{"compound": "wurtzite CdSe", "space_group": "P63mc", "system": "+1% uniaxial strain along [1-100]", "method": "GW (G0W0@PBEsol)", "calculated lowest direct band-gap energy E_dir [eV]": 1.193, "experiment": "unstrained CdSe (α, P63mc): band gap = 1.74 eV (298 K)"}